DFT results

| compound | method | remark | thermochemical threshold energy at 0 K [eV] |
|---|---|---|---|
| electron-induced heterolytic cleavage BaI2 → BaI⁺ + I⁻ in the gas phase | r²SCAN-D4//ωB97X-D3(BJ) | not checked against measurements | 5.79 |